| compound | space group | experiment | functional | result |
|---|---|---|---|---|
| orthorhombic CsPd2F6 | Imma | - | r2SCAN meta-GGA | calculated smallest direct band-gap energy E_g,dir 0.74 eV |
| tetragonal Mg2SiSe4 | I-4 | - | HSE06 hybrid DFT | calculated smallest direct band-gap energy E_g,dir 3.36 eV |
| stannite Cu2CdSiTe4 | - | density = 5.8811 g/cm³ (tetragonal, calculated from X-ray cell) | HSEsol | calculated smallest direct band-gap energy E_g,dir 1.34 eV; calculated band gap with SOC 1.10 eV; calculated density 5.93 g cm⁻³; signed distance to the hull of all other phases (positive above) -13 meV per atom |
| rhombohedral KLaTc2O6 | R-3 | - | r2SCAN+rVV10 | calculated smallest direct band-gap energy E_g,dir 1.28 eV |
| GaGe2Sb | Pmn21 | - | HSE06 hybrid DFT | calculated smallest direct band-gap energy E_g,dir 0.40 eV |
| triclinic K9(CN2)4(N3) | P1 | - | HSE06 hybrid DFT | calculated smallest direct band-gap energy E_g,dir 4.19 eV |
| tetragonal rubidium copper trichloride | P4/mbm | - | r2SCAN meta-GGA | calculated smallest direct band-gap energy E_g,dir 0.33 eV |
| monoclinic Tl2C2O5 | C2 | - | HSE06 hybrid DFT | calculated smallest direct band-gap energy E_g,dir 4.72 eV |